Simulation summary

[r2SCAN meta-GGA] TlSr2Na2 in I4/mmm: magnitude of the Sr quadrupole coupling constant = 11.4 MHz, highest zero-field quadrupole resonance frequency of the Sr nuclei = 1.91 MHz, main component Vzz of the EFG tensor at Tl = -12.0 ×10²¹ V/m², ηQ(Tl) = 0.00
[r2SCAN meta-GGA] ZrNi4Si2 in P42/mnm: magnitude of the Ni quadrupole coupling constant = 2.37 MHz, highest zero-field quadrupole resonance frequency of the Ni nuclei = 1.29 MHz, main component Vzz of the EFG tensor at Si = -1.22 ×10²¹ V/m², ηQ(Si) = 0.03